At the r2SCAN meta-GGA level, hexagonal EuNi₂Ir₃ in P6/mmm shows a crystal density of 14.72 g/cc, a ΔE vs. competing phases of 1 meV/atom, an atomization energy per atom of 5.77 eV per atom and a Fermi-level density of states of 1.40 per eV per atom.
At the r2SCAN+D4 level, Bi(HSeO3)(SeO3) in Cmc21 shows a crystal density of 4.61 g/cc and a ΔE vs. competing phases of 46 meV/atom.
At the r2SCAN+rVV10 level, tetragonal Ag₃CuF₆ in I4/m shows a crystal density of 6.33 g/cc, a ΔE vs. competing phases of 13 meV/atom and an atomization energy per atom of 3.34 eV per atom.
At the r2SCAN meta-GGA level, monoclinic BaEu₂(BO₃)₂ in Cm shows a magnetization M of 1.27 μB/atom.
According to r2SCAN meta-GGA, tetragonal PdPb₂ in I4/mcm has a G of 19 GPa and an elastic modulus of 53 GPa.
According to r2SCAN meta-GGA, cubic TaZn₃ in Pm-3m has a volume per atom of 14.7 Å³ per atom.
At the r2SCAN+rVV10 level, trigonal BeGaAsTe in P3m1 shows an E_form of -0.42 eV per atom.
According to r2SCAN meta-GGA, rhombohedral Al₅C₃N in R-3m (nonmagnetic calculation) has an E_form of -0.47 eV per atom.
According to r2SCAN meta-GGA, hexagonal Re₃Co in P6₃/mmc has an E_form of -0.01 eV per atom.
According to r2SCAN meta-GGA, monoclinic Li₅Cr₂H₁₂ in C2/m has a magnetization M of 0.00 μB/atom.
At the r2SCAN meta-GGA level, orthorhombic BaAg₂ZrS₄ in I222 shows a crystal density of 4.69 g/cc, a ΔE vs. competing phases of 54 meV/atom and an atomization energy per atom of 4.48 eV per atom.
At the r2SCAN meta-GGA level, monoclinic Cs₂TlLuF₆ in P2₁/c shows an E_form of -3.34 eV per atom.
According to r2SCAN meta-GGA, tetragonal Ba₂CdWO₆ in I4/m has a volume per atom of 14.6 Å³ per atom.
According to r2SCAN meta-GGA, orthorhombic Cs₂LiLaBi₂ in Ibam has a crystal density of 5.12 g/cc, a ΔE vs. competing phases of 37 meV/atom and an atomization energy per atom of 2.68 eV per atom.
At the r2SCAN+U level, triclinic CrVMoO₇ in P-1 shows an E_form of -2.18 eV per atom.
At the DFT (PBE) level, PtSi2 in Pa-3 shows a crystal density of 8.09 g/cc, a ΔE vs. competing phases of 156 meV/atom, an atomization energy per atom of 5.17 eV per atom and a Fermi-level density of states of 0.55 per eV per atom.